Q: What does r2SCAN give for Ga$_3$O$_{14}$Pb$_3$SbSi$_2$ (space group P321, No. 150) (remark: has imaginary modes; without LO-TO splitting)?
A: The highest phonon wavenumber at q = 0 (without LO–TO splitting) is 980 1/cm.

Q: What does r2SCAN give for AuBa (space group Pnma, No. 62) (remark: without LO-TO splitting)?
A: The highest phonon wavenumber at q = 0 (without LO–TO splitting) is 100 1/cm.

Task: estimate the r2SCAN result for Ba2Sn (space group Pnma) (remark: without LO-TO splitting).
Answer: highest phonon wavenumber at q = 0 (without LO–TO splitting) 110 1/cm

Q: What does r2SCAN+U give for La$_4$O$_{22}$Si$_4$Ti$_5$ (space group C2/m, No. 12) (remark: without LO-TO splitting)?
A: The highest phonon wavenumber at q = 0 (without LO–TO splitting) is 1148 1/cm.

Task: estimate the r2SCAN result for β-osmium tetraphosphide (space group P$\bar{1}$, No. 2) (remark: without LO-TO splitting).
Answer: highest phonon wavenumber at q = 0 (without LO–TO splitting) 543 1/cm

Task: estimate the r2SCAN result for LaO$_6$SbSr$_2$ (space group Pn$\bar{3}$, No. 201) (remark: has imaginary modes; without LO-TO splitting).
Answer: highest phonon wavenumber at q = 0 (without LO–TO splitting) 726 1/cm

Q: What does r2SCAN+rVV10 give for Ca$_6$S$_5$ (space group C2/m, No. 12) (remark: without LO-TO splitting)?
A: The highest phonon wavenumber at q = 0 (without LO–TO splitting) is 271 1/cm.

Q: What does r2SCAN give for As$_3$GaO$_9$ (space group Cc, No. 9) (remark: without LO-TO splitting)?
A: The highest phonon wavenumber at q = 0 (without LO–TO splitting) is 1017 1/cm.

Q: What does r2SCAN give for Ga$_2$PdYb (space group Cmcm, No. 63) (remark: without LO-TO splitting)?
A: The highest phonon wavenumber at q = 0 (without LO–TO splitting) is 212 1/cm.

Q: What does r2SCAN give for L12 NbZn$_3$ (remark: without LO-TO splitting)?
A: The highest phonon wavenumber at q = 0 (without LO–TO splitting) is 249 1/cm.

Task: estimate the r2SCAN result for GaPd$_2$Y (space group Pnma, No. 62) (remark: without LO-TO splitting).
Answer: highest phonon wavenumber at q = 0 (without LO–TO splitting) 240 1/cm

Task: estimate the r2SCAN result for Ti3Ta2C4 (space group C2/m) (remark: without LO-TO splitting).
Answer: highest phonon wavenumber at q = 0 (without LO–TO splitting) 721 1/cm

Q: What does r2SCAN+rVV10 give for Sn2TeSe3 (space group Pm) (remark: without LO-TO splitting)?
A: The highest phonon wavenumber at q = 0 (without LO–TO splitting) is 234 1/cm.

Q: What does r2SCAN give for F$_6$O$_4$PbZr$_3$ (space group Fm$\bar{3}$m, No. 225) (remark: without LO-TO splitting)?
A: The highest phonon wavenumber at q = 0 (without LO–TO splitting) is 664 1/cm.

Q: What does r2SCAN+rVV10 give for HgSe$_4$SnTl$_2$ (space group I$\bar{4}$2m, No. 121) (remark: without LO-TO splitting)?
A: The highest phonon wavenumber at q = 0 (without LO–TO splitting) is 237 1/cm.

Task: estimate the r2SCAN+rVV10 result for caoxite (CaC$_2$O$_4$·3H$_2$O) (remark: without LO-TO splitting).
Answer: highest phonon wavenumber at q = 0 (without LO–TO splitting) 3609 1/cm